Formula & System & Functional & Remark & U_eff [eV] \\
\hline
interstitial O$_2$ molecule in InGaZnO$_4$ (amorphous, low density, 4.75 g/cm³) & void-adjacent site where it sits as triplet O$_2$ in charge state 0, neither O bonded to a metal & DD-PBE0 & a learned potential made the glass; not checked against measurements, and a related check on crystals missed; one site in one model & 0.27 \\